Calculated properties

DFT-r2SCAN predicts that Fr<sub>2</sub>NaCrH<sub>6</sub> in P-3m1, trigonal has an electron effective mass in the ab plane of 1.1 m_e and an electron effective mass m<sub>e</sub>* along the c direction of 0.95 m_e.
DFT-r2SCAN gives CaLaAu<sub>3</sub> in Cmcm, orthorhombic a color coordinate L* of 77, an a* value of 1, a CIE b* of 7 and a colour coordinate C* (CIELAB) of 7.
r2SCAN+rVV10 gives CsDy(C2O4)(SO4)·H2O in P21/c an electron effective mass of 21.00 m_e.
DFT-r2SCAN gives ScV6Sn4 in R-3m a Fermi-level density of states of 0.45 per eV per atom.
DFT-r2SCAN predicts that Ag<sub>6</sub>Zn<sub>3</sub>F<sub>14</sub> in P3, trigonal has an E<sub>hull</sub> of 74 meV/atom, an energy of cohesion of 3.17 eV atom⁻¹ and a crystal density of 6.01 g/cm^3.
r2SCAN+U predicts that Cr2TaO6 in P-31m has an imaginary part of the interband dielectric function at 0.5 eV of 7.5, an imaginary part of the interband dielectric function at 0.75 eV of 6.3, an imaginary part of the interband dielectric function at 1 eV of 3.3, an imaginary part of the interband dielectric function at 1.25 eV of 0.91, an imaginary part of the interband dielectric function at 1.5 eV of 0.41 and an imaginary part of the interband dielectric function at 2 eV of 1.3.
DFT-r2SCAN predicts that the 151Eu Mössbauer spectrum of NaEuBO<sub>3</sub> in C2/m, monoclinic has a europium isomer shift referenced to EuF<sub>3</sub> of -14.1 mm/s, an e²qQ for Eu of 8.77 mm/s, an electric field gradient V<sub>zz</sub> at Eu of 6.98 ×10²¹ V/m² and an EFG asymmetry parameter η at the Eu site of 0.73.
DFT-r2SCAN predicts that Sr<sub>2</sub>AcRuO<sub>6</sub> in P2<sub>1</sub>/c, monoclinic has a magnetic moment of 0.0 μB per atom.
DFT-r2SCAN predicts that Ni2PtAl in P4/mmm has an average volume per atom of 12 A^3/atom.
r2SCAN shifted to the HSE06 gap gives K3Pr2PmO6 in C2/m (remark: 4f levels left out) an E<sub>onset</sub> (direct absorption, α = 1/μm) of 5.18 eV, a calculated E<sub>onset</sub> − E<sub>g</sub> of 0.07 eV, an E<sub>onset</sub> (direct absorption, α = 10/μm) of 5.42 eV, a direct optical absorption coefficient α at λ = 589 nm of 0.00 per μm and a maximum theoretical PV efficiency for a 0.5-micrometer-thick absorber (direct absorption only) of 0.0 %.
DFT-r2SCAN gives LiNiNpS<sub>3</sub> in P2<sub>1</sub>/m, monoclinic a plasma frequency of 1.39 eV, a r.m.s. Fermi speed of 1.98 ×10⁵ m/s, a bulk resistivity × electron mean free path of 55.9 ×10⁻¹⁶ Ω m², a minimum plasma frequency of 0.04 eV, an ω<sub>p</sub>,max of 2.37 eV and a product of bulk resistivity and mean free path (ρ<sub>0λ</sub>) along the optimal axis of 19.9 ×10⁻¹⁶ Ω m².
r2SCAN+rVV10 predicts that C<sub>10</sub>H<sub>9</sub>AuBrNS in P-1, triclinic has a 2p orbital population per N atom (occupied states) of 3.0, a band center ε_2p − E<sub>VBM</sub> of occupied N states of -6.00 eV, a 1s orbital population per H atom (occupied states) of 0.7, a band center ε_1s − E<sub>VBM</sub> of occupied H states of -5.38 eV, a 5d orbital population per Au atom (occupied states) of 9.5 and a band center ε_5d − E<sub>VBM</sub> of occupied Au states of -1.94 eV.